TASK predicts that defect complex of an oxygen vacancy and an added hydrogen atom near the a-HfO2/a-In2O3 heterointerface (0.0 Å into the amorphous HfO2 from interface 1) (remark: one site in one model; shallow levels aren't counted; the passivant doesn't stay bonded at the defect; the defect moves or rebonds away from this site; its depth differs with its charge) has an only stable charge state within the gap of amorphous In2O3 of 3 e.